Simulation summary

bare a-HfO2, recoil ejection of O from the surface, 1.19 nm² slab at 0 K, O launched at 11.13 eV along the outward normal from 1.21 Å below the top atom, 3 bonds to substrate Hf, single run by r2SCAN molecular dynamics (remark: a learned potential made the glass) => gain in potential energy (at 59.83 fs) 9.23 eV, gain in potential energy (at 77.35 fs) 9.54 eV